Calculated properties

Task: estimate the PBEsol on HSE06 geometries result for a Pd-on-Ga substitution in β-Ga₂O₃ [C2/m] (charge 0, spin 1/2, on the Ga site with 6 O at a mean 2.00 Å, about C1 symmetry, nucleus: Pd with 6 O at 2.00 to 2.23 Å, part of the defect and with the most spin) (remark: transition-metal guests' couplings missed their lab check; the orbital term is left out, and may be large).
Answer: anisotropic hyperfine parameter b for ¹⁰⁵Pd (A∥ = a + 2b) -35.1 MHz